DFT results

formula  case  functional  remark  result
decomposition of surface-bound AlH3I to surface-bound AlH2I and hydrogen adatom on Cu(111)  -  optB88-vdW//rev-vdW-DF2  the same calculation in rev-vdW-DF2 missed its lab check; a bond is so stretched that an adsorbate may be little more than its pieces; the path may not begin at the reactant's pose; the saddle is mainly another motion than the bond's breaking  activation barrier from the adsorbed reactant 0.02 eV
bare Mo(110)  MoCl5 adsorbed on a full inhibitor layer of 3-hexyne (bound by hexyne → C6H9* + ½ H2; 3.3 per nm²), less one molecule per cell,, 1.54 nm² cell, gas at 10 Pa  transition-state theory on r²SCAN+rVV10  not checked against measurements; with estimated vibrations  log10 of the equilibrium fractional coverage by the intact molecule, ignoring reactions (400 °C) 0.0
cation-deficient wurtzite Al0.75Sc0.25N with 2.08% of cation sites vacant to compensate O on 6.25% of anion sites  stress-free, one quasi-random Al35Sc12N45O3 cell, lowest unconstrained path found for polarization reversal in 48 formula units  PBEsol  not checked against measurements  switching barrier 67.5 meV per formula unit
decomposition of surface-bound CH3CH to surface-bound CH3C and hydrogen adatom on Rh(211)  -  r²SCAN+rVV10//rev-vdW-DF2  the same calculation in rev-vdW-DF2 missed its lab check; the slab's lower magnetic state isn't used  activation barrier from the adsorbed reactant 0.16 eV
a-In–Ga–Zn–O with cation ratio In:Ga:Zn = 5:1:3  12 O atoms (those within 4 Å of the defect) at interstitial H (charge -1; as H on metal; nearest metals Zn at 1.7 Å, Zn at 1.8 Å, Zn at 1.9 Å, In at 3.3 Å and In at 3.3 Å)  r2SCAN  not checked against measurements; a learned potential made the glass; usually not the lowest form at this charge; without the cell's charged background, about 0.2 eV higher per unit of positive charge  mean initial-state O 1s binding-energy shift (relative to the same atoms without the defect) -0.20 eV
bare RuAl(110)  N atom (bonded to H and 2 C, and to Al of the surface) of intact adsorbed pyrrole, coverage 1.00 per nm²  r²SCAN+rVV10  -  bond length N-H 1.02 Å; bond length N-C 1.48 Å; bond length N-Al (to the surface) 2.03 Å; height above the adsorbate-free surface's top heavy atom 2.0 Å
(012) twin boundary in C54-structured TiSi2  with a the shortest axis and c the longest  PBEsol  not checked against measurements  work of separation 3.20 J/m²
a-HfO2 slab with 6.7 surface OH per nm²  full inhibitor layer of butanethiol (bound by BuSH + OH* → C4H9S* + H2O), 1.19 nm² cell, 3.3 molecules per nm²  optB88-vdW//r²SCAN+rVV10  r2SCAN+rVV10 missed its lab check on layers' densities and losses; one patch of a glass that a learned potential made  mean reaction energy per molecule -0.24 eV; reaction energy of putting back the most weakly held molecule -0.23 eV
W(CO)6 adsorption complex on OH-covered amorphous Al2O3, with 7.2 OH groups/nm²  coverage 0.90 per nm², intact  RPBE-D3//r²SCAN+rVV10  not checked against measurements; one small patch, and a learned potential made the glass; the surface is metastable, as it has a lower form; a bond of the surface opens  adsorption energy (negative if bound) -0.71 eV
short-circuited TaN(001)/HfO2(001)/TaN(001) heterostructure with HfO2 in the polar orthorhombic phase (Pca2_1)  8 cation planes thick, rock-salt TaN strained to fit the film, abrupt single-domain model, polarization counted from cubic fluorite  TASK on r²SCAN+rVV10 geometries  the same calculation in r2SCAN+rVV10 missed its lab check; the electrode is strained by up to 6.4%; an electrode reconstructed; includes any change in the interface's bonding  change in the electron barrier on polarization switching (pointing away from the electrode minus toward it) 0.83 eV
bare (110) face of tungsten  reaction HfCp(NMe2)3 → Hf(C5H5)(NMe2)2* + NMe2* (HfCp(NMe2)3 = (cyclopentadienyl)tris(dimethylamido)hafnium) at a full inhibitor layer of trimethoxy(propyl)silane (bound by Si(nPr)(OMe)3 → SiC5H13O2* + CH2O* + ½ H2; 2.0 per nm²), 1.48 nm² cell, gas at 10 Pa  transition-state theory on rev-vdW-DF2//r²SCAN+rVV10  not checked against measurements; from a constrained structure, not a true saddle; the final products' energy is unknown; the inhibitors move aside, over an unknown barrier; with estimated vibrations  log10 of the net rate per site in s⁻¹, ignoring competing reactions (150 °C) -46.9; log10 of the net rate per site in s⁻¹, ignoring competing reactions (250 °C) -39.3; log10 of the net rate per site in s⁻¹, ignoring competing reactions (350 °C) -34.1
zinc blende GaN doped with 20.8% Sc on the cation sites  stress-free, one quasi-random Ga38Sc10N48 cell  r²SCAN+rVV10  -  effective coordination number of Ga 4.0; mean bond length of Ga 1.956 Å; effective coordination number of Sc 4.0; mean bond length of Sc 2.067 Å; effective coordination number of N 3.9; mean bond length of N 1.973 Å
gaseous SnF2(NH2)2  name: diamidodifluorotin  B2GP-PLYP-D3(BJ)//ωB97X-D3(BJ)  not checked against measurements  vertical ionization energy 10.80 eV; adiabatic ionization energy 9.65 eV; vertical electron affinity 0.16 eV; adiabatic electron affinity 1.15 eV; anion vertical detachment energy 2.60 eV
CHCHCCH adsorbed on Ir(211)  -  rev-vdW-DF2  this method missed its lab check  formation energy (against CH4(g) and H2(g)) 3.21 eV
amorphous Ga-Zn oxide (Ga:Zn = 2:1)  O atom (neighbours Ga at 1.85 Å (which has 4 O), Ga at 1.85 Å (4 O), Ga at 1.95 Å (4 O); 2.75 Å from the defect) at an O vacancy (charge +1; the missing O was bonded to 3 Ga; nearest metals Ga at 1.8 Å, Ga at 1.9 Å, Ga at 2.7 Å, Ga at 3.4 Å and Zn at 3.4 Å)  HSE06 on r²SCAN geometries  not checked against measurements; a learned potential made the glass; this form is never the stable one in HSE06  isotropic ¹⁷O hyperfine coupling -76.7 MHz; principal ¹⁷O hyperfine value (smallest in size) -68.6 MHz; principal ¹⁷O hyperfine value (middle in size) -68.9 MHz; principal ¹⁷O hyperfine value (largest in size) -92.5 MHz
gaseous AsH2(OMe)  name: methoxyarsine  B2GP-PLYP-D3(BJ)//ωB97X-D3(BJ)  not checked against measurements  vertical ionization energy 10.22 eV; adiabatic ionization energy 9.09 eV